Computed values

LiGeTaO5 (C2/c) by r²SCAN (remark: has imaginary modes) -> high-frequency dielectric constant ε_∞ 3.69, n 1.92, birefringence 0.115, below-bandgap Fresnel reflectance 0.100, electronic polarizability volume 11.3 Å³ per formula unit, highest polar longitudinal optical phonon frequency 917 1/cm